Calculations on elemental silver with LDA yield a near-Fermi-level density of states (DOS, window half-width ≈ 0.2 eV) of 0.277 states/eV per atom and an average electron speed at the Fermi level of 13.82 10⁵ m/s.